Simulation summary

## Ti4VIr3 (space group Pmmm)
DFT-r2SCAN results
dNN(Ti–V): 2.61 Å
dNN(Ti–Ir): 2.65 Å

## GaFeTeO6 (space group P-31c, no. 163)
r²SCAN+U results
dNN(Te–O): 1.93 Å
dNN(Ga–O): 1.97 Å
dNN(Fe–O): 2.07 Å

## Al8Rh2Ti (space group Immm, no. 71)
DFT-r2SCAN results
dNN(Rh–Al): 2.55 Å
dNN(Ti–Al): 2.66 Å
closest Al–Al contact distance: 2.69 Å

## PdThTe2 (space group P3m1)
r²SCAN+rVV10 results
dNN(Pd–Te): 2.81 Å
dNN(Pd–Th): 2.93 Å

## YNiIrGe2 (space group P4/nmm)
DFT-r2SCAN results
dNN(Ni–Ge): 2.31 Å
dNN(Ir–Ge): 2.48 Å
dNN(Y–Ge): 3.12 Å

## WCs2Se4 (space group Pnma, no. 62)
r²SCAN+rVV10 results
dNN(W–Se): 2.31 Å
dNN(Cs–Se): 3.55 Å

## Ca2Pd7Al12 (space group P-6)
DFT-r2SCAN results
dNN(Pd–Al): 2.50 Å
dNN(Ca–Al): 3.19 Å
dNN(Ca–Pd): 3.21 Å

## Ga6HfY (space group P4/mmm, no. 123)
DFT-r2SCAN results
closest Ga–Ga contact distance: 2.88 Å
dNN(Hf–Ga): 2.88 Å
dNN(Y–Ga): 2.94 Å

## Mg2ZrZn3 (space group P4/mmm)
DFT-r2SCAN results
dNN(Mg–Zn): 2.80 Å
dNN(Zr–Zn): 2.89 Å

## Ga2IrBa (space group P63/mmc, no. 194)
DFT-r2SCAN results
dNN(Ir–Ga): 2.55 Å
dNN(Ba–Ga): 3.43 Å

## In9Ag3Sr (space group C2/m, no. 12)
DFT-r2SCAN results
dNN(Ag–In): 2.94 Å
closest Ag–Ag contact distance: 2.95 Å
dNN(Sr–In): 3.63 Å

## PrCo(CN)6 (space group P63/mmc)
DFT-r2SCAN results
dNN(C–N): 1.16 Å
dNN(Co–C): 1.87 Å
dNN(Pr–N): 2.49 Å

## Ga2Pd3Y3 (space group Cmcm, no. 63)
DFT-r2SCAN results
dNN(Pd–Ga): 2.53 Å
dNN(Y–Pd): 2.98 Å
dNN(Y–Ga): 3.06 Å

## VTi5C3 (space group C2/m, no. 12)
DFT-r2SCAN results
dNN(V–C): 2.05 Å
dNN(Ti–C): 2.08 Å

## In2CdBr4 (space group Pbam, no. 55)
r²SCAN+rVV10 results
dNN(Cd–Br): 2.73 Å
dNN(In–Br): 3.17 Å

## Ga6Y5 (space group Cmmm, no. 65)
DFT-r2SCAN results
closest Ga–Ga contact distance: 2.41 Å
dNN(Y–Ga): 3.03 Å